Calculated properties

We ran GGA-PBEsol on RbNaPtF6 (P312) (remark: doubtful) and found that its hole mass (harmonic mean over directions) is 8.460 m_e.

We ran PET-MAD-S 1.6+D3(BJ) (machine-learned potential) on NaScH4 (Cmcm) (remark: doubtful: it relaxed to a cell whose proportions differ from the given one's by over 8%) and found that its lowest optical phonon at the zone centre (negative if imaginary) is -318.8 cm⁻¹.

We ran r²SCAN on LaPtSi (I41md) (-1.5% biaxial strain in the (001) plane, other dimensions held) and found that its density of states within about 0.2 eV of the Fermi level is 0.579 states/eV per atom, its energy relative to the unstrained cell is 7.858 meV/atom and its mean in-plane stress, positive in tension is -3.869 GPa.

We ran SG4 on V2CGe (P6_3/mmc) and found that its calculated band gap is 0.0 eV. Experiment gives it a band gap of 0 eV (MAX phase, a metal, no gap).

We ran r²SCAN on Co2HfGa (P4/mmm) and found that its density of states within about 0.4 eV of the Fermi level is 0.655 states/eV per atom and its highest zone-centre vibration of the computed cell is 242.1 cm⁻¹.

We ran AM05 on HfTaB4 (P6/mmm) and found that its density of states within about 0.2 eV of the Fermi level is 0.207 states/eV per atom.

When Zr2InN MAX phase (biaxial ε∥ = -1%, (11-20) plane) is calculated with GGA-PBEsol, the lowest optical phonon at the zone centre (negative if imaginary) is 67.77 cm⁻¹.

When α-germanium telluride (R3m) is calculated with r²SCAN (remark: without LO-TO splitting), the highest zone-center phonon is 157 cm⁻¹. When it is measured, the highest zone-centre phonon is 122 cm⁻¹ (rhombohedral, A1 mode, Raman).

When Ti3MoAl2 (P4/mmm) is calculated with mBEEF, the density of states within about 0.2 eV of the Fermi level is 0.566 states/eV per atom.

When TaRuAl (I4mm) is calculated with RPA@r2SCAN, the formation energy is -0.5 eV per atom.

When Hf3Ge (Pm-3m) is calculated with mBEEF, the volume is 19 Å³ per atom.

We ran HSE on HfZrPtTeS5 (Cm) (remark: doubtful: it includes the strain energy of another functional's geometry) and found that its energy of mixing from HfZrPtS6 and HfZrPtTe6 in the Cm structure is 11.91 meV/atom.

We ran GLLB-SC on Pb2TeI2 (R-3m) and found that its electron effective mass is 0.27 electron masses.

We ran r2SCAN-L on CdLuNO (Pmma) and found that its volume is 15 Å³ per atom.

When ordered Sn0.5Ge0.25Si0.25 (Pmm2) is calculated with r²SCAN, the formation energy is 0.1 eV per atom.

We ran r2SCANh on barium nickelate (BaNiO3) (P6_3mc) (biaxial ε∥ = +1%, (0001) plane) and found that its calculated band gap is 2.7 eV.

When TlAg2InCl6 (R-3) is calculated with r²SCAN, the density is 4.229 g/cm³, the mean distance to the nearest neighbour is 2.646 Å, the lattice constant a is 6.785 Å, the lattice constant c is 22.09 Å and the mean distance from Ag to its 3 nearest neighbours is 2.723 Å.

We ran SevenNet-l3i5 (machine-learned potential) on BaLaZn2Ge2 (P-3m1) and found that its lowest optical phonon at the zone centre (negative if imaginary) is 55.25 cm⁻¹.

When YScV2O8 (I-4m2) is calculated with GGA-PBEsol (remark: doubtful), the hole mass (harmonic mean over directions) is 4.169 m_e.

We ran BEEF-vdW on YCuSnSe2S (Cc) and found that its formation energy is -1.0 eV per atom.

We ran HSE on Ca6SeTe5 (C2/m) and found that its volume is 31 Å³ per atom.

We ran GGA-PBEsol on Hf2S (P63/mmc) (+0.75% biaxial strain in the (0001) plane) and found that its lowest optical phonon at the zone centre (negative if imaginary) is 75.85 cm⁻¹.

We ran HISS on Ti3Nb2AlRu6 (C2/m) and found that its density of states within about 0.4 eV of the Fermi level is 0.177 states/eV per atom and its energy of mixing from TiNbRu2 and TiAlRu2 in the P4/mmm structure is -110.3 meV/atom.

We ran PBEsol+D3 on NaGaSe2 (I-42d) (remark: doubtful: it relaxed to a cell whose proportions differ from the given one's by over 8%) and found that its formation energy is -0.9 eV per atom.

We ran DFT-LDA on SnHg3S4 (P-43m) and found that its hole mass (harmonic mean over directions) is 0.856 m_e, its elastic constant C11 is 67.54 GPa, its elastic constant C12 is 56.22 GPa and its elastic constant C44 is -3.02 GPa.

When TiGaSi (Cmcm) (ε_[010] = -0.8%, uniaxial) is calculated with r²SCAN, the longest distance from Si to its first shell of neighbours is 3.142 Å and the mean transverse strain is 0.157 %.

When monoclinic AlNbO4 (C2/m) is calculated with HSE, the calculated band gap is 5.1 eV.

We ran r²SCAN on Ga3NP2 (Imm2) and found that its bulk modulus is 109 GPa.

When Zr3NbC4 (Cmmm) is calculated with optB88-vdW, the volume is 13 Å³ per atom.

When La2NiGe3 (Pmm2) is calculated with DFT-LDA, the density of states within about 0.2 eV of the Fermi level is 0.441 states/eV per atom.

We ran HSE on ZrPdCu (I4mm) and found that its calculated band gap is 0.0 eV.

When ScGaAl2N4 (P-42m) (-1.5% uniaxial strain along [001]) is calculated with GGA-PBEsol, the energy relative to the unstrained cell is 1.028 meV/atom and the uniaxial stress, positive in tension is -1.743 GPa.